interstitially incorporated Ge in amorphous Zr41Si11N48 (geometry-optimized from the largest cavities, site average) was studied in r2SCAN meta-GGA (remark: this method missed its lab check; a learned potential made the glass; single hops understate the barrier to diffusion), where its barrier of the easiest single hop equals 1.11 eV. interstitially incorporated V in amorphous Cu50Ta50 (geometry-optimized from the largest cavities, site average) was studied in PBEsol on r2SCAN geometries (remark: the same calculation in r2SCAN missed its lab check; a learned potential made the glass; single hops understate the barrier to diffusion), where its barrier of the easiest single hop equals 1.07 eV. Within r2SCAN meta-GGA, interstitially incorporated Li in amorphous Ru70Ta30 (geometry-optimized from the largest cavities, site average) (remark: this method missed its lab check; a learned potential made the glass; single hops understate the barrier to diffusion) is found to have a barrier of the easiest single hop of 1.19 eV. Within PBEsol on r2SCAN geometries, interstitially incorporated Bi in amorphous Ni50Zr50 (geometry-optimized from the largest cavities, site average) (remark: the same calculation in r2SCAN missed its lab check; a learned potential made the glass; single hops understate the barrier to diffusion) is found to have a barrier of the easiest single hop of 1.28 eV. Within PBEsol on r2SCAN geometries, interstitially incorporated Be in amorphous Ta50N32O18 (geometry-optimized from the largest cavities, site average) (remark: the same calculation in r2SCAN missed its lab check; a learned potential made the glass; single hops understate the barrier to diffusion) is found to have a barrier of the easiest single hop of 1.06 eV and a solution energy at the easiest hop's saddle (against bulk Be) of 0.18 eV. an extra Y atom in amorphous ZrB2 (relaxed from the largest voids, mean over sites) was studied in RPBE on r2SCAN geometries (remark: the same calculation in r2SCAN missed its lab check; a learned potential made the glass; the glass settled further at some sites; single hops understate the barrier to diffusion), where its barrier of the easiest single hop equals 2.42 eV and its solution energy at the easiest hop's saddle (against bulk Y) equals 3.87 eV. Within r2SCAN meta-GGA, interstitially incorporated Ga in amorphous W36Si14N50 (geometry-optimized from the largest cavities, site average) (remark: this method missed its lab check; a learned potential made the glass; the glass settled further at some sites; single hops understate the barrier to diffusion) is found to have a barrier of the easiest single hop of 1.08 eV and a solution energy at the easiest hop's saddle (against bulk Ga) of 1.67 eV. Within PBEsol on r2SCAN geometries, an extra Zr atom in amorphous Cu50Zr50 (relaxed from the largest voids, mean over sites) (remark: the same calculation in r2SCAN missed its lab check; a learned potential made the glass; single hops understate the barrier to diffusion) is found to have a barrier of the easiest single hop of 1.24 eV. interstitially incorporated Be in amorphous W64B20N16 (geometry-optimized from the largest cavities, site average) was studied in r2SCAN meta-GGA (remark: this method missed its lab check; a learned potential made the glass; single hops understate the barrier to diffusion), where its barrier of the easiest single hop equals 0.79 eV and its solution energy at the easiest hop's saddle (against bulk Be) equals 0.50 eV. interstitially incorporated B in amorphous Mo2C (geometry-optimized from the largest cavities, site average) was studied in RPBE on r2SCAN geometries (remark: the same calculation in r2SCAN missed its lab check; a learned potential made the glass; single hops understate the barrier to diffusion), where its barrier of the easiest single hop equals 0.74 eV and its solution energy at the easiest hop's saddle (against bulk B) equals 0.62 eV. interstitially incorporated Y in amorphous Ta40W35Si25 (geometry-optimized from the largest cavities, site average) was studied in PBEsol on r2SCAN geometries (remark: the same calculation in r2SCAN missed its lab check; a learned potential made the glass; some hops end in hardly any well; single hops understate the barrier to diffusion), where its barrier of the easiest single hop equals 2.45 eV and its solution energy at the easiest hop's saddle (against bulk Y) equals 4.88 eV. Within r2SCAN meta-GGA, interstitially incorporated Re in amorphous Zr41Si11N48 (geometry-optimized from the largest cavities, site average) (remark: this method missed its lab check; a learned potential made the glass; some hops don't start from their lowest state; single hops understate the barrier to diffusion) is found to have a barrier of the easiest single hop of 1.31 eV and a solution energy at the easiest hop's saddle (against bulk Re) of 3.04 eV. interstitially incorporated In in amorphous Ta40W35Si25 (geometry-optimized from the largest cavities, site average) was studied in PBEsol on r2SCAN geometries (remark: the same calculation in r2SCAN missed its lab check; a learned potential made the glass; some hops end in hardly any well; single hops understate the barrier to diffusion), where its barrier of the easiest single hop equals 1.56 eV. interstitially incorporated Bi in amorphous Ru72B28 (geometry-optimized from the largest cavities, site average) was studied in RPBE on r2SCAN geometries (remark: the same calculation in r2SCAN missed its lab check; a learned potential made the glass; some hops end in hardly any well; single hops understate the barrier to diffusion), where its barrier of the easiest single hop equals 2.27 eV. interstitially incorporated La in amorphous Ru50Zr50 (geometry-optimized from the largest cavities, site average) was studied in RPBE on r2SCAN geometries (remark: the same calculation in r2SCAN missed its lab check; a learned potential made the glass; single hops understate the barrier to diffusion), where its barrier of the easiest single hop equals 1.33 eV. Within r2SCAN meta-GGA, interstitially incorporated Ge in amorphous Ti47N33O20 (geometry-optimized from the largest cavities, site average) (remark: this method missed its lab check; a learned potential made the glass; other atoms move most in some hops; single hops understate the barrier to diffusion) is found to have a barrier of the easiest single hop of 1.42 eV and a solution energy at the easiest hop's saddle (against bulk Ge) of 2.98 eV. Within r2SCAN meta-GGA, interstitially incorporated Si in amorphous NbN (geometry-optimized from the largest cavities, site average) (remark: this method missed its lab check; a learned potential made the glass; other atoms move most in some hops; the glass settled further at some sites; single hops understate the barrier to diffusion) is found to have a barrier of the easiest single hop of 1.45 eV and a solution energy at the easiest hop's saddle (against bulk Si) of 2.08 eV. Within RPBE on r2SCAN geometries, interstitially incorporated Ga in amorphous Ta39Al14N47 (geometry-optimized from the largest cavities, site average) (remark: the same calculation in r2SCAN missed its lab check; a learned potential made the glass; other atoms move most in some hops; single hops understate the barrier to diffusion) is found to have a barrier of the easiest single hop of 1.10 eV and a solution energy at the easiest hop's saddle (against bulk Ga) of 2.86 eV. interstitially incorporated Y in amorphous Ru37Ta37N26 (geometry-optimized from the largest cavities, site average) was studied in r2SCAN meta-GGA (remark: this method missed its lab check; a learned potential made the glass; some hops end in hardly any well; single hops understate the barrier to diffusion), where its barrier of the easiest single hop equals 2.73 eV and its solution energy at the easiest hop's saddle (against bulk Y) equals 2.07 eV. interstitially incorporated Y in amorphous Ru50Ti50 (geometry-optimized from the largest cavities, site average) was studied in RPBE on r2SCAN geometries (remark: the same calculation in r2SCAN missed its lab check; a learned potential made the glass; the glass settled further at some sites; single hops understate the barrier to diffusion), where its barrier of the easiest single hop equals 1.62 eV. Within PBEsol on r2SCAN geometries, an extra In atom in amorphous Ta4N (relaxed from the largest voids, mean over sites) (remark: the same calculation in r2SCAN missed its lab check; a learned potential made the glass; single hops understate the barrier to diffusion) is found to have a barrier of the easiest single hop of 2.04 eV and a solution energy at the easiest hop's saddle (against bulk In) of 2.65 eV. an extra Nb atom in amorphous WSi2 (relaxed from the largest voids, mean over sites) was studied in RPBE on r2SCAN geometries (remark: the same calculation in r2SCAN missed its lab check; a learned potential made the glass; some hops end in hardly any well; other atoms move most in some hops; single hops understate the barrier to diffusion), where its barrier of the easiest single hop equals 1.38 eV and its solution energy at the easiest hop's saddle (against bulk Nb) equals 0.59 eV.